DFT results

compound; case; functional; remark; result
bare amorphous InGaZnO4; Cl atom (bonded to Ga, and to In of the surface) of intact adsorbed GaCl3, coverage 0.86 per nm²; r2SCAN ΔSCF on r2SCAN+rVV10 geometries; "its lab check passed, but had no case like this; one small patch, and a learned potential made the glass; partly dissociated, with a bond stretched by over 18%"; Cl 2p3/2 BE (vs. E_vac of the adsorbate-free surface, one-point calibration to experiment) 204.68 eV
Mo(110) with one threefold-site O atom per two top-layer Mo atoms (2×1 periodicity); "Cl atom (in Cl3Hf; bonded to Hf, and to 2 Mo of the surface) of reacted HfCl4 (split into Cl3Hf (on Mo and O) and Cl (on Mo)), surface concentration Γ = 0.89 nm⁻²"; PBEsol ΔSCF on r2SCAN+rVV10 geometries; "its lab check passed, but had no case like this; other products may be lower"; Fermi-referenced Cl 2p3/2 XPS binding energy calibrated to a single measured peak 199.04 eV
Si₃N₄(0001) (β phase, NH₂: 6.0 nm⁻², NH: 6.0 nm⁻²); Cl atom (bonded to Zr) of intact adsorbed ZrCl4, surface concentration Γ = 0.67 nm⁻²; HSE06 ΔSCF on r2SCAN+rVV10 geometries; "its lab check passed, but had no case like this; less sure, as electrons probably drifted into a level that the hole pulls down"; Cl 2p3/2 BE (vs. E_vac of the adsorbate-free surface, one-point calibration to experiment) 202.93 eV
bare Co(0001) surface; "Cl atom (in Cl3MoO; bonded to Mo, and to 2 Co of the surface) of the adsorbed product of the step MoOCl4 → MoOCl3* + Cl*, surface concentration Γ = 1.19 nm⁻²"; r2SCAN ΔSCF on r2SCAN+rVV10 geometries; "its lab check passed, but had no case like this; the product may have lower forms"; Fermi-referenced Cl 2p3/2 XPS binding energy calibrated to a single measured peak 198.58 eV
Si₀.₅Ge₀.₅(100)-(2×1) slab whose dimer atoms each carry one Cl; "surface Cl atom (bonded to Si; 0.1 Å below the surface's top heavy atom; one of 4 alike)"; HSE06 ΔSCF on r2SCAN+rVV10 geometries; one random arrangement of the alloy; Cl 2p3/2 CEBE (vs. vacuum, calibrated to one measured line) 204.76 eV
bare Al(111) surface; "Cl atom (in Cl3Hf; bonded to Hf; one of 3 alike) of the adsorbed product of the step HfCl4 → HfCl3* + Cl*, surface concentration Γ = 0.91 nm⁻²"; r2SCAN ΔSCF on r2SCAN+rVV10 geometries; "its lab check passed, but had no case like this; the product may have lower forms"; Fermi-referenced Cl 2p3/2 XPS binding energy calibrated to a single measured peak 198.76 eV
HfO₂(1̄11) (monoclinic, hydroxylated, 2.3 terminal OH nm⁻² + 2.3 bridging OH nm⁻²); "Cl atom (in Cl2HHfO; bonded to Hf, and to Hf of the surface) of the adsorbed product of the step O-HfCl3* + H2O → O-HfCl2(OH)* + HCl (earlier: HfCl4 binds at O-H and loses Cl as HCl), surface concentration Γ = 0.76 nm⁻²"; HSE06 ΔSCF on r2SCAN+rVV10 geometries; "its lab check passed, but had no case like this; the product may have lower forms"; Cl 2p3/2 BE (vs. E_vac of the adsorbate-free surface, one-point calibration to experiment) 203.68 eV
amorphous Al2O3 with 7.2 F per nm²; "Cl atom (in BCl2; bonded to B; Cl-B 1.84 Å) of reacted BCl3 (split into BCl2 (on O) and Cl (on Al)), coverage 0.90 per nm²"; PBEsol ΔSCF on r2SCAN+rVV10 geometries; "its lab check passed, but had no case like this; one small patch, and a learned potential made the glass; the surface is metastable, as it has a lower form; other products may be lower"; Cl 2p3/2 BE (vs. E_vac of the adsorbate-free surface, one-point calibration to experiment) 205.96 eV
bare AlN(10-10); Cl atom (bonded to Al) of intact adsorbed AlCl3, coverage 1.08 per nm²; PBEsol ΔSCF on r2SCAN+rVV10 geometries; "its lab check passed, but had no case like this; at best metastable, as a reacted form is lower"; Cl 2p3/2 BE (vs. E_vac of the adsorbate-free surface, one-point calibration to experiment) 204.65 eV
Ir(111)-(2×2) with 0.25 ML of O in fcc sites; "Cl atom (in CH3Cl2Si; bonded to Si) of reacted SiMeCl3 (split into CH3Cl2Si (on Ir and O) and Cl (on Ir)), surface concentration Γ = 0.98 nm⁻²"; RPBE ΔSCF on r2SCAN+rVV10 geometries; "its lab check passed, but had no case like this; other products may be lower"; Fermi-referenced Cl 2p3/2 XPS binding energy calibrated to a single measured peak 199.40 eV
α-cristobalite SiO2(101) with 4.9 single silanols per nm²; "Cl atom (in ClMoO2; bonded to Mo) of the adsorbed product of the step O-SiMe3* + MoO2Cl2 → O-MoO2Cl* + SiMe3Cl (earlier: SiMe3(NMe2) binds at O-H and loses NMe2 as HNMe2), coverage 0.61 per nm²"; HSE06 ΔSCF on r2SCAN+rVV10 geometries; "its lab check passed, but had no case like this; the product may have lower forms"; Cl 2p3/2 BE (vs. E_vac of the adsorbate-free surface, one-point calibration to experiment) 205.56 eV
Si(100)(2×1) with 0.5 ML OH and 0.5 ML H paired on each dimer, with OH confined to one side of the row; Cl atom (bonded to Si of the surface) of reacted ClF3 (split into Cl (on Si) and 3 × F (on Si)), surface concentration Γ = 0.85 nm⁻²; r2SCAN ΔSCF on r2SCAN+rVV10 geometries; other products may be lower; Cl 2p3/2 BE (vs. E_vac of the adsorbate-free surface, one-point calibration to experiment) 204.22 eV
clean Ge(100)-p(2×2) surface with asymmetric dimers; "Cl atom (in Cl3Hf; bonded to Hf; Cl-Hf 2.29 Å) of the adsorbed product of the step HfCl4 → HfCl3* + Cl*, surface concentration Γ = 0.78 nm⁻²"; HSE06 ΔSCF on r2SCAN+rVV10 geometries; "its lab check passed, but had no case like this; the product may have lower forms; less sure, as electrons probably drifted into a level that the hole pulls down"; Cl 2p3/2 BE (vs. E_vac of the adsorbate-free surface, one-point calibration to experiment) 203.97 eV
bare Cu(111) surface; Cl atom (bonded to 3 Cu of the surface) of adsorbed atomic Cl, surface concentration Γ = 1.14 nm⁻²; r2SCAN ΔSCF on r2SCAN+rVV10 geometries; -; Fermi-referenced Cl 2p3/2 XPS binding energy calibrated to a single measured peak 198.34 eV
gaseous chlorodimethylindium (InMe2Cl); Cl atom (bonded to In), molecule in vacuo; RPBE ΔSCF on r2SCAN+rVV10 geometries; its lab check passed, but lacked some of these elements; "Cl 2p3/2 CEBE (vs. vacuum, calibrated to one measured line) 204.20 eV; Cl 2p3/2 core-electron binding energy shift (ΔCEBE) relative to Cl bound to H in an isolated HCl molecule -3.19 eV"
bare Ru(0001) surface; "Cl atom (in Cl3Mo; bonded to Mo, and to 2 Ru of the surface) of the adsorbed product of the step MoCl4* → MoCl3* + Cl* (earlier: MoCl5 dissociates at its bond to Cl), surface concentration Γ = 0.99 nm⁻²"; r2SCAN ΔSCF on r2SCAN+rVV10 geometries; "its lab check passed, but had no case like this; the product may have lower forms"; Fermi-referenced Cl 2p3/2 XPS binding energy calibrated to a single measured peak 198.71 eV
bare W(110) surface; "Cl atom (in Cl3Mo; bonded to Mo, and to 3 W of the surface) of the adsorbed product of the step MoCl4* → MoCl3* + Cl* (earlier: MoCl5 dissociates at its bond to Cl), surface concentration Γ = 0.88 nm⁻²"; r2SCAN ΔSCF on r2SCAN+rVV10 geometries; "its lab check passed, but had no case like this; the product may have lower forms"; Fermi-referenced Cl 2p3/2 XPS binding energy calibrated to a single measured peak 199.88 eV
zinc-blende ZnS(110), with one H2S for each top Zn, a third of them split into SH and H; "Cl atom (in Cl3Hf; bonded to Hf; one of 3 alike) of the adsorbed product of the step S-H* + HfCl4 → S-HfCl3* + HCl, surface concentration Γ = 0.82 nm⁻²"; r2SCAN ΔSCF on r2SCAN+rVV10 geometries; "its lab check passed, but had no case like this; the surface is metastable, as it has a lower form; the product may have lower forms"; Cl 2p3/2 BE (vs. E_vac of the adsorbate-free surface, one-point calibration to experiment) 203.39 eV
gaseous carbon tetrachloride (CCl4); "Cl atom (bonded to C; one of 4 alike), molecule in vacuo"; r2SCAN ΔSCF on r2SCAN+rVV10 geometries; -; "Cl 2p3/2 CEBE (vs. vacuum, calibrated to one measured line) 206.87 eV; Cl 2p3/2 core-electron binding energy shift (ΔCEBE) relative to Cl bound to H in an isolated HCl molecule -0.52 eV; Cl 2p3/2 XPS shift due to initial-state effects, relative to H-bound Cl in HCl vapor 0.72 eV; final-state relaxation contribution to the Cl 2p3/2 chemical shift from chlorine bonded to hydrogen in the free HCl molecule -1.24 eV"
bare CoSi2(111), ending in a Si-Co-Si trilayer; "Cl atom (bonded to Si of the surface; one of 2 alike) of reacted WCl5 (split into Cl2W (on Co and Si), 2 × Cl (on Si) and Cl (on Co and Si)), coverage 0.91 per nm²"; PBEsol ΔSCF on r2SCAN+rVV10 geometries; "its lab check passed, but had no case like this; other products may be lower"; Fermi-referenced Cl 2p3/2 XPS binding energy calibrated to a single measured peak 198.27 eV
gaseous aluminium monochloride (AlCl); Cl atom (bonded to Al), isolated molecule; RPBE ΔSCF on r2SCAN+rVV10 geometries; its lab check passed, but lacked some of these elements; "Cl 2p3/2 CEBE (vs. vacuum, calibrated to one measured line) 205.39 eV; Cl 2p3/2 core-electron binding energy shift (ΔCEBE) relative to Cl bound to H in an isolated HCl molecule -2.00 eV"
bare Rh(111); "Cl atom (in AlCl2; bonded to Al) of reacted AlCl3 (split into AlCl2 (on Rh) and Cl (on Rh)), coverage 1.01 per nm²"; RPBE ΔSCF on r2SCAN+rVV10 geometries; "its lab check passed, but had no case like this; other products may be lower"; Fermi-referenced Cl 2p3/2 XPS binding energy calibrated to a single measured peak 198.48 eV
pristine RuAl (110) facet; "Cl atom (in ClSi; bonded to Si) of reacted Si2Cl6 (split into Cl3Si2 (on Ru) and 3 × Cl (on Al and Ru)), surface concentration Γ = 1.00 nm⁻²"; RPBE ΔSCF on r2SCAN+rVV10 geometries; "its lab check passed, but had no case like this; other products may be lower"; Fermi-referenced Cl 2p3/2 XPS binding energy calibrated to a single measured peak 199.40 eV
bare monoclinic ZrO2(-111); "Cl atom (in Cl3Hf; bonded to Hf, and to Zr of the surface; Cl-Hf 2.52 Å, Cl-surface Zr 2.73 Å) of the adsorbed product of the step HfCl4 → HfCl3* + Cl*, coverage 0.75 per nm²"; HSE06 ΔSCF on r2SCAN+rVV10 geometries; "its lab check passed, but had no case like this; the product may have lower forms"; Cl 2p3/2 BE (vs. E_vac of the adsorbate-free surface, one-point calibration to experiment) 203.81 eV